Simulation summary

RbCuO2 (100) (space group Cmcm, orthorhombic)
functional: r2SCAN
surface energy: 0.27 J/m²

scheelite-type potassium perrhenate (101)
functional: r2SCAN
surface energy: 0.22 J/m²

Ga4GeSb2Se (space group I-42m), (101) surface
functional: r²SCAN+rVV10
surface energy: 0.74 J/m²

Sc2(CN2)3 (space group R-3c), (11-20) surface
functional: r2SCAN
surface energy: 0.67 J/m²

BiGaO3 (010) (space group Pcca, orthorhombic)
functional: r2SCAN
surface energy: 0.59 J/m²

Nb4FeP (001) (space group P4/nbm, tetragonal)
functional: r2SCAN
surface energy: 2.39 J/m²

beta-cadmium diphosphide (110) (space group P43212, tetragonal)
functional: r2SCAN
surface energy: 0.66 J/m²

TaCuAl (120) (space group Amm2, orthorhombic)
functional: r2SCAN
surface energy: 2.45 J/m²

Na2Cd(SO4)2·2H2O (010) (space group P21/c, monoclinic)
functional: r²SCAN+rVV10
surface energy: 0.30 J/m²

aluminum selenide (100) (space group Cc, monoclinic)
functional: r2SCAN
remark: perhaps lowered by a distortion
surface energy: 0.51 J/m²

Fe8Pt (102) (space group I4/mmm, tetragonal)
functional: r2SCAN
surface energy: 2.34 J/m²

CaPt3Al2 (11-21) (space group P6/mmm, hexagonal)
functional: r2SCAN
surface energy: 1.51 J/m²

TiSn2O6 (110) (space group P42/mnm, tetragonal)
functional: r2SCAN
surface energy: 1.05 J/m²

Rh3Ge (101) (space group I4/mcm, tetragonal)
functional: r2SCAN
surface energy: 1.84 J/m²

Zn2GeS4 (110) (space group Pmn21, orthorhombic)
functional: r2SCAN
surface energy: 0.37 J/m²

Sr3CoNbO7 (001) (space group Aea2, orthorhombic)
functional: r2SCAN
remark: may be polar
surface energy: 0.81 J/m²

tricalcium aluminate (102) (space group I4/mmm, tetragonal)
functional: r2SCAN
surface energy: 1.28 J/m²

Y10NiAl3 (10-10) (space group P63/mmc, hexagonal)
functional: r2SCAN
surface energy: 1.12 J/m²

Ni3Cu (112) (space group I4/mmm, tetragonal)
functional: r2SCAN
surface energy: 2.00 J/m²

Er3Fe2Si3 (001) (space group Cmcm, orthorhombic), non-spin-polarized
functional: PBEsol
surface energy: 1.60 J/m²

Sr4V4O11 (100) (space group Pm, monoclinic)
functional: r2SCAN
surface energy: 1.09 J/m²

CaNi3Zn2 (130) (space group Cmmm, orthorhombic), non-spin-polarized
functional: r2SCAN
surface energy: 1.54 J/m²

Ba3Bi2O8 (space group R-3m), (01-15) surface
functional: r2SCAN
remark: perhaps lowered by a distortion
surface energy: 0.52 J/m²

cesium tetrathioarsenate (310) (space group I-43m, cubic)
functional: r2SCAN
remark: perhaps lowered by a distortion
surface energy: 0.25 J/m²